{"formula": "Mo2CoB2", "sg": "Immm", "xc": "r²SCAN", "density [g/cm3]": 8.93, "energy relative to competing phases [meV per atom]": -8, "E_coh [eV per atom]": 6.13, "D(EF) [per eV per atom]": 0.52}
{"formula": "AlO5ScTi", "sg": "#62", "case": "(101) surface", "xc": "r²SCAN", "γ_surf [J m⁻²]": 1.17}